Relaxed structures from a DFT study of the reaction Si3H8* → SiH3SiH2* + SiH3* on Co/Si-terminated CoSi(100) precovered with 3.4 CH2CHCH2 per nm²

They can include metastable forms and reference structures, such as a clean host or a free molecule. Learned potentials proposed many of the starting structures, and made any amorphous part.

A slab (C12Co48H20Si48), relaxed in rev-vdW-DF2 with the first 48 atoms held:
128
Lattice="12.4992 0 0 -3.1248 9.3744 0 0 0 25" pbc="T T F"
Co 0 2.219 6
Co 6.25 2.219 6
Co 3.125 5.344 6
Co 9.374 5.344 6
Co 0 8.469 6
Co 6.25 8.469 6
Si 0.983 0 6.055
Si 7.232 0 6.055
Si 4.107 3.125 6.055
Si 10.357 3.125 6.055
Si 0.983 6.25 6.055
Si 7.232 6.25 6.055
Si 4.687 0.58 6.874
Si 10.937 0.58 6.874
Co 2.468 1.562 6.929
Co 8.718 1.562 6.929
Si 1.562 3.704 6.874
Si 7.812 3.704 6.874
Co -0.657 4.687 6.929
Co 5.593 4.687 6.929
Si -1.562 6.829 6.874
Si 4.687 6.829 6.874
Co 2.468 7.812 6.929
Co 8.718 7.812 6.929
Co 4.687 2.468 8.21
Co 10.937 2.468 8.21
Co 1.562 5.593 8.21
Co 7.812 5.593 8.21
Co -1.562 8.718 8.21
Co 4.687 8.718 8.21
Si 0.58 1.562 8.264
Si 6.829 1.562 8.264
Si 3.704 4.687 8.264
Si 9.954 4.687 8.264
Si 0.58 7.812 8.264
Si 6.829 7.812 8.264
Co 5.344 0 9.139
Co 11.594 0 9.139
Si 3.125 0.983 9.084
Si 9.374 0.983 9.084
Co 2.219 3.125 9.139
Co 8.469 3.125 9.139
Si 0 4.107 9.084
Si 6.25 4.107 9.084
Co -0.906 6.25 9.139
Co 5.344 6.25 9.139
Si 3.125 7.232 9.084
Si 9.374 7.232 9.084
Co 0.002 2.205 10.415
Co 6.275 2.23 10.425
Co 9.383 5.338 10.421
Co 3.135 5.356 10.425
Co 0.028 8.473 10.414
Co 6.264 8.474 10.426
Si 0.983 0.003 10.478
Si 7.245 0.017 10.496
Si 4.111 3.119 10.495
Si 10.35 3.101 10.501
Si 0.984 6.256 10.486
Si 7.236 6.256 10.49
Si 4.702 0.568 11.333
Co 2.487 1.529 11.315
Si 1.548 3.7 11.273
Si 7.84 3.69 11.309
Co -0.643 4.646 11.296
Co 5.57 4.719 11.339
Si -1.545 6.802 11.28
Si 4.714 6.837 11.305
Co 2.477 7.833 11.318
Co 8.725 7.795 11.328
Si 10.936 0.537 11.353
Co 8.722 1.536 11.36
Co -1.487 8.714 12.547
Co 4.719 2.441 12.61
Co 10.935 2.425 12.611
Co 1.6 5.635 12.603
Co 7.822 5.61 12.596
Co 4.756 8.693 12.621
Si 0.586 1.527 12.801
Si 3.716 4.644 12.805
Si 9.965 4.617 12.835
Si 0.595 7.821 12.836
Si 6.868 1.485 12.873
Si 6.841 7.774 12.905
Co 2.165 3.103 13.334
Si 0.063 4.041 13.449
Si 6.323 3.993 13.375
Co -0.908 6.175 13.375
Si 9.508 7.122 13.419
Si 3.176 7.184 13.389
Co 8.408 3.048 13.524
Co 8.595 9.209 13.529
Si 3.142 0.975 13.588
Co 2.257 9.255 13.596
Si 9.479 0.952 13.748
Co 5.287 6.099 13.778
C 11.483 0.584 15.431
C 4.12 5.341 15.448
C 4.785 0.556 15.494
C 3.289 0.716 15.493
H -0.426 1.505 15.49
C 7.891 3.21 15.518
H 3.842 4.283 15.482
C 9.051 8.74 15.537
C 10.007 0.764 15.623
H 8.272 5.342 15.595
C 5.835 7.046 15.582
C 2.307 8.691 15.624
H 5.367 1.465 15.671
H 6.812 3.342 15.703
H 3.289 6.015 15.671
H 5.111 7.853 15.677
H -2.369 8.769 15.694
C 5.443 5.714 15.778
H 6.868 7.314 15.778
H -0.342 9.162 15.798
C 8.681 4.375 15.917
H 1.71 7.806 15.868
H 8.163 2.273 16.013
H 8.57 7.86 15.97
H 3.335 8.679 15.993
H 2.934 1.555 16.11
H 6.171 4.97 16.091
H 9.814 1.693 16.167
H 6.409 9.315 16.165
C 9.864 4.41 16.569
H 10.366 5.359 16.762
H 10.374 3.509 16.918
